| formula | symmetry | method | result |
|---|---|---|---|
| ZnGa$_4$Al | C2/c, monoclinic | r2SCAN meta-GGA | mean Bader basin volume V$_{Bader}$ of Zn 16.7 Å^3; mean Bader basin volume V$_{Bader}$ of Ga 18.8 Å^3; mean Bader basin volume V$_{Bader}$ of Al 13.1 Å^3 |
| CuSe$_6$Br$_2$ | P$\bar{1}$, triclinic | r²SCAN+rVV10 shifted to the HSE06 gap | calculated absorption onset relative to the band gap 0.03 eV; threshold energy for direct absorption of 10 per micrometer 1.30 eV; optical absorption coefficient for vertical transitions at a wavelength of 589 nm 8.2 per μm; η$_{max}$ of an ideal 0.5 μm thick solar cell (direct transitions only) 31.9 % |
| CsRb$_2$Ca$_2$F$_7$ | I4/mmm, tetragonal | r²SCAN shifted to the HSE06 gap | threshold energy for direct absorption of 1 per micrometer 8.35 eV; calculated absorption onset relative to the band gap 0.09 eV; threshold energy for direct absorption of 10 per micrometer 10.00 eV; optical absorption coefficient for vertical transitions at a wavelength of 589 nm 0.00 per μm; η$_{max}$ of an ideal 0.5 μm thick solar cell (direct transitions only) 0.0 % |
| WPt$_5$ | Cmmm, orthorhombic | r2SCAN meta-GGA | compression modulus 276 GPa |
| Ti2Nb2Rh | I4/mmm | r2SCAN meta-GGA | reflectance at 450 nm 54 %; reflectance at 550 nm 62 %; reflectance at 633 nm 65 %; reflectance at 650 nm 66 % |
| LaFe$_8$Si$_5$ | I4/mcm, tetragonal | r2SCAN meta-GGA | volume 13.4 A^3/atom |
| Ti$_3$Ni$_2$Si$_4$ | C2/m, monoclinic | r2SCAN meta-GGA | stiffness coefficient c$_{44}$ 91.2 GPa; stiffness coefficient c$_{55}$ 64.0 GPa; stiffness coefficient c$_{66}$ 99.1 GPa; stiffness coefficient c$_{15}$ -45.4 GPa; stiffness coefficient c$_{25}$ 6.7 GPa; stiffness coefficient c$_{35}$ -14.9 GPa |
| CoIr$_2$ | P$\bar{6}$2m, hexagonal | r2SCAN meta-GGA | first-neighbor distance r(Co–Ir) 2.51 angstrom |